Computed values

- Lu9ZnGa2 (Cmmm), on the lattice of Y9ZnGa2: hybrid DFT (HSE06) density of states N(E) averaged over approximately EF ± 0.4 eV 0.824 states/eV per atom